Calculated properties

Task: estimate the r²SCAN result for indium oxyhydroxide (InO(OH)) (Pmn21).
Answer: E_f -1.6 eV atom⁻¹

Q: What does r²SCAN give for scheelite-type ScVO4 (I41/a)?
A: The E_f is -3.1 eV atom⁻¹.